Calculated properties

the aqueous cleavage of the Si-O bond of Si(OPO(OH)2)(OSiH3)2-OSiH3 (a cluster model of SiO2) by HF2⁻ (3 additional explicit water molecules, 1 M etchant, associative mechanism) was studied in r2SCAN-D4/SMD//B3LYP-D4 (remark: this method missed its lab check), where its relative Gibbs energy of the post-reaction complex (25 °C, separated reactants as zero) equals -27.5 kJ/mol.

Within r2SCAN-D4/SMD//B3LYP-D4, the aqueous Al–Sb oxidation reaction between H2O2 and the Al(OH)2(H2O)–SbH2 molecular cluster model of AlSb (extra explicit H2O: 3, etchant: 1 mol/L, reaction type: multistep oxidation) (remark: this method missed its lab check; includes the metal's uptake of water; the metal may hold too few waters) is found to have a relative Gibbs energy of the post-reaction complex (25 °C, separated reactants as zero) of -438.1 kJ/mol.

the breaking of the silicon-silicon bond in SiH(OH)2-SiH3 (a molecular model of silicon) by the OH⁻ ion in water (3 additional explicit water molecules, 1 M etchant, associative mechanism) was studied in PBE0-D3(BJ)/SMD//B3LYP-D4 (remark: this method missed its lab check), where its relative Gibbs energy of the post-reaction complex (25 °C, separated reactants as zero) equals -107.1 kJ/mol.

the Si(OH)2F-NHSiH3 + HF reaction in water (Si–N bond breaking, silicon nitride cluster model) (3 additional explicit water molecules, 1 M etchant, associative mechanism) was studied in ωB97M-V/C-PCM//B3LYP-D4 (remark: this method missed its lab check), where its relative Gibbs energy of the post-reaction complex (25 °C, separated reactants as zero) equals -39.4 kJ/mol.

Within r2SCAN-D4/SMD//B3LYP-D4, the aqueous cleavage of the Ge-O bond of GeF3-OSiH3 (a cluster model of SiGe's oxide) by H2O2 (keeping its O-O bond) (3 additional explicit water molecules, 1 M etchant, associative mechanism) (remark: this method missed its lab check) is found to have a relative Gibbs energy of the post-reaction complex (25 °C, separated reactants as zero) of -15.5 kJ/mol.

Within PBE0-D3(BJ)/SMD//B3LYP-D4, the aqueous cleavage of the Ga-O bond of GaF2(H2O)-OGa(OH)2(H2O) (a cluster model of Ga2O3) by H3PO4 (3 further explicit waters, etchant at 1 mol/L, a path on which the metal first binds the new group) (remark: this method missed its lab check; includes the metal's uptake of water; the metal may hold too few waters; forms with a further bridge, which can be much lower, were left out) is found to have a relative Gibbs energy of the post-reaction complex (25 °C, separated reactants as zero) of -22.0 kJ/mol.

the aqueous cleavage of the Si-H bond of Si(OSiH3)3-H (a cluster model of silicon's native oxide) by OH⁻ with N(CH3)4⁺ (3 further explicit waters, etchant at 1 mol/L, its parts already together, associative path) was studied in ωB97M-V/C-PCM//B3LYP-D4 (remark: this method missed its lab check), where its relative Gibbs energy of the post-reaction complex (25 °C, separated reactants as zero) equals -108.0 kJ/mol.

the aqueous cleavage of the Y-O bond of Y(OH)F(H2O)-OY(OH)2(H2O) (a cluster model of Y2O3) by H3PO4 (3 further explicit waters, etchant at 1 mol/L, a path on which the metal first binds the new group) was studied in r2SCAN-D4/SMD//B3LYP-D4 (remark: this method missed its lab check; includes the metal's uptake of water; the metal may hold too few waters; forms with a further bridge, which can be much lower, were left out), where its relative Gibbs energy of the post-reaction complex (25 °C, separated reactants as zero) equals -146.4 kJ/mol.

Within DLPNO-CCSD(T)/CBS//B3LYP-D4 plus ωB97M-V/SMD solvation, the rupture of the Si–Cl bond in SiCl2(OH)-Cl by hydrolysis in aqueous medium with HF as promoter (3 additional explicit water molecules, 1 M etchant, associative mechanism) (remark: this method missed its lab check) is found to have a relative Gibbs energy of the post-reaction complex (25 °C, separated reactants as zero) of -10.2 kJ/mol.

Within ωB97M-V/C-PCM//B3LYP-D4, the H3O⁺-assisted cleavage of the Si–N bond of Si(NH2)3-NH2 (a Si3N4 model cluster) by HF in water (associative route in 1 M pre-associated etchant with 3 extra explicit solvent waters) (remark: this method missed its lab check) is found to have a relative Gibbs energy of the post-reaction complex (25 °C, separated reactants as zero) of -223.5 kJ/mol.

the aqueous cleavage of the Si-N bond of SiF3-NHSiH3 (a cluster model of silicon nitride) by HCl (3 further explicit waters, etchant at 1 mol/L, its parts already together, associative path) was studied in ωB97M-V/SMD//B3LYP-D4 (remark: this method missed its lab check), where its relative Gibbs energy of the post-reaction complex (25 °C, separated reactants as zero) equals -25.3 kJ/mol.

Within r2SCAN-D4/SMD//B3LYP-D4, the aqueous cleavage of the Ge-Ge bond of Ge(GeH3)(OH)2-GeH3 (a cluster model of germanium) by F⁻ with NH4⁺ (associative route in 1 M pre-associated etchant with 3 extra explicit solvent waters) (remark: this method missed its lab check) is found to have a relative Gibbs energy of the post-reaction complex (25 °C, separated reactants as zero) of 25.6 kJ/mol.

water-induced splitting of the B(OH)F-OSi(OH)3 cluster (borosilicate glass model) at its B-O linkage in aqueous medium (in neat water with 3 additional explicit waters, associative route) was studied in PBE0-D3(BJ)/SMD//B3LYP-D4 (remark: this method missed its lab check), where its relative Gibbs energy of the post-reaction complex (25 °C, separated reactants as zero) equals 4.0 kJ/mol.

NH3-assisted hydrolysis of the Si–N bond in the silicon nitride cluster model SiF3-N(SiH3)2 in aqueous solution (3 additional explicit water molecules, 1 M etchant, associative mechanism) was studied in PBE0-D3(BJ)/SMD//B3LYP-D4 (remark: this method missed its lab check), where its relative Gibbs energy of the post-reaction complex (25 °C, separated reactants as zero) equals -60.6 kJ/mol.

Within r2SCAN-D4/SMD//B3LYP-D4, the aqueous cleavage of the Si-Sn bond of SiH2(OH)-SnH3 (a cluster model of SiGeSn) by HF (3 further explicit waters, etchant at 1 mol/L, associative path) (remark: this method missed its lab check) is found to have a relative Gibbs energy of the post-reaction complex (25 °C, separated reactants as zero) of -74.1 kJ/mol.

the aqueous cleavage of the Si-N bond of Si(NH2)3-N(CH3)2 (a cluster model of SiCN) by acid hydrolysis with H3O⁺ (3 further explicit waters, etchant at 1 mol/L, associative path) was studied in ωB97M-V/SMD//B3LYP-D4 (remark: this method missed its lab check), where its relative Gibbs energy of the post-reaction complex (25 °C, separated reactants as zero) equals -145.2 kJ/mol.